Calculated properties

compound & symmetry & case & method & remark & result \\
\hline
TiSnPtSe6 & Cm & sheet, 1 layer & PET-OMat-S+D3(BJ) (machine-learned potential) & - & formation enthalpy -0.48 eV per atom \\
RuCoSi2 & P21 & (100) surface, 4.6 Å film & DFT-PBEsol & - & density of states within about 0.2 eV of the Fermi energy 0.937 states/eV per atom \\
alpha-Ga2O3 & R-3c, rhombohedral & (0001) slab, 9.0 Å slab & DFT-PBE & doubtful: it includes the strain energy of another functional's geometry & surface energy γ 1.57 J m⁻² \\
AlKF4 & I-4m2, tetragonal & (100) slab, 14.6 Å slab & SevenNet-0 (machine-learned potential) & - & surface energy γ 0.20 J m⁻² \\